At the PBE+U level, Ruddlesden–Popper V$_{2}$Sr$_{3}$O$_{7}$ (I4/mmm) shows a net moment of 0.00 μB/atom.
At the DFT-LDA level, Mn$_{2}$STe (P$\bar{6}$m2) (+3.6% shear, axes [11$\bar{2}$0] and [0001]) shows a net moment of 0.00 μB/atom.
At the r2SCAN+rVV10 level, TiReS$_{2}$Se$_{2}$ (P3m1) shows a net moment of 0.15 μB/atom.
At the HSE06 hybrid DFT level, ordered ReS0.25Se0.25Te1.5 (P3m1, No. 156) (remark: doubtful) shows a net moment of 0.25 μB/atom.
According to r2SCAN meta-GGA, Cs2LiFeF6 (P-3m1) has a net moment of 0.50 μB/atom.
At the GGA-PBE level, CoMnLi$_{2}$As$_{2}$ (P$\bar{4}$m2) (remark: doubtful) shows a net moment of 0.28 μB/atom.
At the r2SCAN meta-GGA level, Ni$_{3}$Co$_{3}$FeMn (P$\bar{4}$m2) ((001) plane strained biaxially by -2%) shows a net moment of 1.74 μB/atom.
According to GGA-PBEsol, CrBO$_{3}$ (R$\bar{3}$c) has a net moment of 0.60 μB/atom.
At the WC level, VTaN$_{2}$ (P4/mmm) shows a net moment of 0.18 μB/atom.
According to PBE+U, FeHgF$_{5}$ (C2/c) has a net moment of 0.00 μB/atom.
According to r2SCAN+D3(BJ), CuF2 (Pbca) (+1% uniaxial strain along [100], other dimensions held) has a net moment of 0.00 μB/atom.
According to GGA-PBE, NiLuP (P6$_{3}$/mmc) has a net moment of 0.00 μB/atom.